Ga1 N1, complex formed by gallium-site tin and gallium-site manganese, charge 0, spin 5/2, about C1 symmetry, nucleus: Mn with 4 N at 2.05 to 2.09 Å, part of the defect and with the most spin by PBEsol on HSE06 geometries (remark: not checked against measurements) => nuclear quadrupole coupling constant of ⁵⁵Mn 15.0 MHz
polar orthorhombic (Pca21) ZrO2 with Ge on 3.12% of the cation sites and Ce on 3.12% of the cation sites, stress-free, one quasi-random Zr30GeCeO64 cell by HSE06 (remark: not checked against measurements) => Hill bulk modulus, BH 196 GPa, G_VRH 98 GPa
non-crystalline SiO2 carrying 4.1 Si-CH3 moieties per nm², etch step (*O)2Si(CH3)2 + HF(g) + NH3(g) → (*O)SiF(CH3)2 + *OH + NH3(g) (HF breaking the Si-O back bond, with NH3 as the proton's relay), at the Si that starts bonded to O at 1.64, O at 1.65, C at 1.84 and C at 1.85 Å, whose 1.64 Å bond breaks, 1.45 nm² cell by transition-state theory on HSE06-D3(BJ)//r²SCAN+rVV10 with a ωB97M-V cluster correction (remark: r2SCAN+rVV10 missed its lab check on barriers; may include the release of crowding strain; one patch of a glass that a learned potential made; one site of one small amorphous model) => log₁₀[k(25 °C)/s⁻¹] for reaction from the adsorbed complex -5.3, log₁₀[k(250 °C)/s⁻¹] for reaction from the adsorbed complex 1.6, log₁₀[k(600 °C)/s⁻¹] for reaction from the adsorbed complex 5.2
HfSiO4 in I41/amd, Sc on Hf's site, net spin 1 μB at charge 0 and 0 μB at charge -1 by HISS (remark: the same atoms are lower as another defect; this method missed its lab check) => transition level ε(-1/0) measured from the VBM 0.90 eV, transition level ε(-1/0) measured down from the CBM 7.31 eV
(V_O + 2H) defect near the interface of amorphous HfO2 with a WS2 monolayer, 1.1 Å into the amorphous HfO2 from interface 1 by HSE06+D3(BJ) (remark: one site in one model) => spin-only total magnetic moment of the supercell, charge state +1 1 μ_B, Hirshfeld spin on the main spin-bearing atom, Hf, q = +1 0.26 μ_B
triclinic ordered GeSe0.25S0.75 in P-1, No. 2, tantalum at an interstitial site, an ordered alloy by DD-RSH-CAM (remark: a lower state may be missing; this method missed its lab check on levels) => zero-phonon line (ZPL) for hole capture at q = +2 0.86 eV, Franck–Condon shift for hole capture at charge +2 0.26 eV, average phonon energy for hole capture in charge state +2 26 meV, S (Huang–Rhys, lower bound) for h⁺ capture at q = +2 10.2, ΔEb (classical, nonradiative hole capture, q = +2) 0.34 eV, luminescence peak if a centre of charge +2 captures a hole radiatively 0.60 eV
Al2SiO5 in the amorphous state, reaction Al-O + H2 → Al-H + H-O of one molecule with one Al-O bond, at one 1.74 Å bond picked as typical, with the attacked Al bonded to 4 O, and the leaving O to 3 Al at angles of 100° and 129° to the bond, in the product by r²SCAN+rVV10 (remark: a learned potential made the glass; other bonds change too; the attacked bond doesn't fully break) => partial charge of the attacked aluminum from Bader analysis 2.46 e, AIM charge on the departing oxygen atom -1.53 e, Bader charge of the molecule-derived attacking H -0.74 e, partial charge (Bader) on the transferred H 0.64 e
6-cation-layer CeO2(111) slab (fluorite, Fm-3m) in vacuum, 1×2 cell, bare, doped with 2 La for Ce and 1 O vacancy per 102 Å² cell, dopants in the second cation layer by r²SCAN+rVV10 (remark: not checked against measurements) => average change in bond vectors upon doping, cation layer 1 counted from the surface near the dopants 0.26 Å, average change in bond vectors upon doping, cation layer 2 counted from the surface near the dopants 0.15 Å, average change in bond vectors upon doping, cation layer 3 counted from the surface near the dopants 0.03 Å, average change in bond vectors upon doping, cation layer 4 counted from the surface near the dopants 0.01 Å, average change in bond vectors upon doping, cation layer 5 counted from the surface near the dopants 0.00 Å, average change in bond vectors upon doping, cation layer 6 counted from the surface near the dopants 0.00 Å
amorphous oxide of In and Zn in the atomic ratio 2:1, O atom (bonded to 1 In and 2 Zn; 3.24 Å from the defect) at an O vacancy with one H 4.4 Å away (charge -1; as H on metal; the missing O was bonded to 2 In and 2 Zn; the metals nearest to the vacant site are In at 1.8 Å, In at 2.0 Å, Zn at 2.2 Å, Zn at 3.2 Å and In at 3.5 Å) by r²SCAN (remark: such values missed their lab check; a learned potential made the glass; the structure isn't a minimum in HSE06; it may ionize in a larger cell; metals trap two of the electrons, and in HSE06 such forms are almost never as stable as charge +1) => ¹⁷O NMR quadrupolar coupling parameter C_Q 4.82 MHz, electric-field-gradient (EFG) asymmetry η 0.56
tetragonal N2 Ta1 Ti1 in I41/amd, No. 141, titanium-site rhenium, an ordered alloy by PBEsol on r²SCAN geometries (remark: not checked against measurements) => solution energy of Re relative to bulk Re and bulk Ti 5.18 eV
reaction of the MoO3 model cluster MoO2(OH)-OMoO2OH with HF2⁻ and NH4⁺ in water that breaks the Mo–O bond, 3 further explicit waters, etchant at 1 mol/L, its parts already together, a path on which the metal first binds the new group by ωB97M-V/SMD//B3LYP-D4 (remark: this method missed its lab check; a lower path may exist; the metal has fewer neighbors than in many solids, so may react far more easily than its film; the metal may hold too few waters; ωB97M-V's barriers on metals are below measured ones; forms with a further bridge, which can be much lower, were left out) => gas-phase electronic energy term in the Gibbs free energy barrier ΔG‡ at 25 °C 89.3 kJ/mol, continuum solvation contribution to ΔG‡ at 25 °C -28.4 kJ/mol, ΔZPVE term in ΔG‡ (25 °C) -17.4 kJ/mol, thermal enthalpy correction to ΔG‡ (excluding ZPE) at 25 °C -1.1 kJ/mol, -TΔS term in the Gibbs free energy barrier at 25 °C -0.2 kJ/mol
Cd1 Te1, cadmium-site palladium, net spin 2 μB at charge 0 and 1 μB at charge -1 by r²SCAN + one-dimensional multiphonon theory with HSE06 coupling (remark: from an extrapolated curve; other routes probably dominate; such values missed their lab check badly, and real capture can be far faster) => electron capture cross-section σn at 300 K via direct multiphonon emission, defect charge q = 0 before capture 2.5e-22 cm², hole capture cross-section σp at 300 K via direct multiphonon emission, defect charge q = -1 before capture 2.2e-19 cm²
bixbyite In2O3 in Ia-3, Ir on In's site, charge +1, spin 1/2, on the In site with 6 O at a mean 2.18 Å, about Ci symmetry, nucleus: Ir with 6 O at 2.00 to 2.06 Å, part of the defect and with the most spin by HSE06 => spin-up minus spin-down electron count in the atom's Voronoi cell 0.740 electrons, Ns↑ − Ns↓ in the atom's PAW sphere 0.051 electrons, Np↑ − Np↓ in the atom's PAW sphere 0.005 electrons, d-orbital spin population in the atom's PAW sphere 0.739 electrons
Sc-terminated ScSi(010) slab with one Hf atom substituted for Sc in its uppermost atomic plane, axes c < a < b by BEEF-vdW on rescaled rev-vdW-DF2 geometries (remark: the same calculation in rev-vdW-DF2 missed its lab check on pure metals; run without spin, though it may be magnetic) => substitution energy of Hf for Sc relative to bulk Hf and bulk Sc 0.88 eV
m-ZrO2, complex formed by zirconium-site titanium and zirconium-site hafnium, charge -2, spin 1, about C1 symmetry, nucleus: Ti with 7 O at 2.15 to 2.34 Å, part of the defect and with the most spin by HSE06 => spin-up minus spin-down electron count in the atom's Voronoi cell 1.587 electrons, Ns↑ − Ns↓ in the atom's PAW sphere 0.008 electrons, Np↑ − Np↓ in the atom's PAW sphere 0.011 electrons, d-orbital spin population in the atom's PAW sphere 1.487 electrons
monoclinic (P21/c) Hf0.5Zr0.5O2 with Sr on 3.12% of the cation sites and compensating vacancies on 1.56% of the O sites, clamped to the polar phase's (001) plane at -2% biaxial strain, in its own lowest orientation, one quasi-random Zr16Hf15SrO63 cell by HSE06 on r²SCAN+rVV10 geometries (remark: not checked against measurements) => relative energy (polar Pca2_1 film = 0) -37.1 meV per formula unit
Pt(CH3)2(CO)2* scission to Pt(CH2)(CH3)(CO)2* + H* on Si-terminated PtSi (011) (axis convention b < a < c) precovered by 17.7 Pt nm⁻², 1.58 nm² cell by harmonic transition-state theory on RPBE//rev-vdW-DF2 (remark: the surface itself rearranges; only an estimate, as no saddle converged; may be too fast, as any rise to the separated fragments isn't counted) => log₁₀ of the surface reaction probability per collision from the gas phase at 300 °C -4.0
reaction NbCl5(PH3)(g) → NbCl5(g) + PH3(g) by CCSD(T)//ωB97X-D3(BJ) (remark: not checked against measurements) => BDE(0 K) 0.58 eV
Ir in place of one Si atom in the top plane of the Si-terminated IrSi(011) surface, axes b < a < c by rev-vdW-DF2 => height of the iridium atom over the uppermost atoms of the pristine surface 0.28 Å, off-center displacement of Ir 0.41 Å, closest iridium–silicon contact distance 2.46 Å, shortest distance from the Ir atom to another Ir atom 2.52 Å, q_Bader(Ir) -0.28 e, maximum host-atom displacement Δr_max 0.21 Å
RhCl(CO)2* dissociation into RhCl(CO)* and CO* on Al-precovered Rh(211) (5.6 Al/nm²), 1.07 nm² cell by r²SCAN+rVV10//rev-vdW-DF2 (remark: the same calculation in rev-vdW-DF2 missed its lab check on clean surfaces' barriers; a ligand is bound by another atom than usual; an adsorbed state may be short-lived; it may split as it lands; the slab's lower magnetic state isn't used) => intrinsic activation energy of the surface step, from the adsorbed reactant 0.07 eV
gaseous GeCl2(OiPr), name: dichloro(isopropoxo)germanium by binary-encounter-Bethe (BEB) theory on Hartree-Fock orbitals with an ωB97M-V threshold (remark: this method missed its lab check) => maximum total electron ionization cross section σ_max 17.7 Å²
Si, complex formed by substitutional sulfur and substitutional gold, charge +1, spin 1, about C3v symmetry, nucleus: Si with 4 Si at 2.35 to 2.36 Å, 5.9 Å from the atom with the most spin, mean of 3 alike by DD-PBE0 on HSE06 geometries (remark: the ground state is unsure; the isotropic part lacks core polarization) => isotropic hyperfine interaction with the ²⁹Si nucleus -5.43 MHz, anisotropic ²⁹Si hyperfine constant b (A∥ = a + 2b) -1.43 MHz
F_i in an m-HfO2(010) stack between TiN(001) electrodes with 3.7 O/nm² in excess, 2.3 Å inside the electrode from interface 1, 9.4×10¹³ per cm² by PBEsol (remark: one site in one model; the defect moves or rebonds away from this site; not checked against measurements) => defect formation energy for electrons exchanged with the electrode Fermi level, with respect to F2 molecules 0.98 eV
amorphous Ga-Zn oxide (Ga:Zn = 5:1), Ga atom (bonded to 4 O; 3.07 Å from the defect) at an O vacancy holding one H (charge +1; as H on metal; the missing O was bonded to 3 Ga; nearest metals Ga at 1.6 Å, Ga at 2.0 Å, Ga at 3.0 Å, Ga at 3.1 Å and Zn at 3.3 Å) by LAK on r²SCAN geometries (remark: such values missed their lab check; a learned potential made the glass; includes a lasting rearrangement of the glass) => ⁷¹Ga QCC (C_Q) -26.0 MHz
amorphous oxide of In and Ga in the atomic ratio 3:1, In atom (bonded to 5 O; 3.76 Å from the defect) at interstitial H (charge -1; as H on metal; nearest metals In at 1.7 Å, In at 2.0 Å, In at 3.0 Å, In at 3.3 Å and In at 3.4 Å) by r²SCAN (remark: not checked against measurements; a learned potential made the glass; usually not the lowest form at this charge; without the cell's charged background, about 0.2 eV higher per unit of positive charge; with the core hole its sign may differ) => initial-state In 1s core-level shift (CLS) from the mean In binding energy in the defect-free film -0.31 eV, initial-state ΔBE(In 1s) vs. the same atom without the defect 0.03 eV
amorphous oxide of In and Ga in the atomic ratio 1:2, O atom (bonded to 1 In and 3 Ga; 2.88 Å from the defect) at an O vacancy (charge 0; the missing O was bonded to 2 In and 1 Ga; nearest metals In at 1.6 Å, Ga at 1.8 Å, In at 2.7 Å, Ga at 3.0 Å and Ga at 3.3 Å) by LAK on r²SCAN geometries (remark: such values missed their lab check; a learned potential made the glass) => ¹⁷O NMR quadrupolar coupling parameter C_Q 2.19 MHz
a vacancy of Al at the 180° domain wall on (21-30) in wurtzite AlN, an IDB* with a kink every 2½ cells, whose step moves those kinks, charge -3, one defect per 123 Å² of wall by PBEsol on r²SCAN+rVV10 geometries (remark: not checked against measurements; uncorrected for its images' field, which can attract the wall) => magnitude of ΔE between the domains on either side of the wall 0.000 eV
reaction Sc(Me-amd)Cp2* → Sc(cyclo[CCHCHCHCH])(Me-amd)(Cp)* + H* on Al/Sc-terminated Al3Sc(111) precovered with 2.0 (Cp) per nm², 2.03 nm² cell, Me-amd: N,N'-dimethylacetamidinate by harmonic transition-state theory on optB88-vdW//rev-vdW-DF2 (remark: the same calculation in rev-vdW-DF2 missed its lab check on clean surfaces' barriers; may be too fast, as any rise to the separated fragments isn't counted) => decadic logarithm of the forward rate coefficient in s⁻¹ at 200 °C 0.5, decadic logarithm of the forward rate coefficient in s⁻¹ at 300 °C 2.5, decadic logarithm of the forward rate coefficient in s⁻¹ at 400 °C 3.9
N on O's site with added H near the interface of amorphous SiO2 on amorphous InGaZnO4 (model 2), 1.5 Å into the amorphous InGaZnO4 from interface 1 by HISS (remark: one site in one model; a metastable level in HSE06; the passivant doesn't stay bonded at the defect; a nearby site is lower; a lower state of another sort isn't counted; includes a wider rearrangement of the stack; an unsure charge correction; its depth differs with its charge; the same calculation in HSE06 missed its lab check) => defect level (+5/+4) above EV of a-InGaZnO4 2.51 eV
amorphous oxide of In and Zn in the atomic ratio 1:5, O atom (bonded to 4 Zn; 2.95 Å from the defect) at an O vacancy holding one H (charge +1; as H on metal; the missing O was bonded to 1 In and 3 Zn; nearest metals Zn at 2.0 Å, Zn at 2.2 Å, In at 2.6 Å, Zn at 2.7 Å and Zn at 3.2 Å) by r²SCAN (remark: not checked against measurements; a learned potential made the glass; without the cell's charged background, about 0.2 eV higher per unit of positive charge; with the core hole its sign may differ) => initial-state O 1s core-level shift (CLS) from the mean O binding energy in the defect-free film 0.03 eV, initial-state ΔBE(O 1s) vs. the same atom without the defect 0.10 eV
amorphous In-Ga oxide (In:Ga = 1:5), Ga atom (bonded to 4 O at 1.84 to 1.90 Å), defect-free, quenched sample 6 by LAK on r²SCAN geometries (remark: such values missed their lab check; a learned potential made the glass) => ⁷¹Ga QCC (C_Q) 17.0 MHz
cubic ordered Ga0.75Al0.25P in P-43m, No. 215, aluminum-site lithium, an ordered alloy by r²SCAN => Q_Bader(Li), q = +4 0.87 e, Q_Bader(Li), q = -2 0.84 e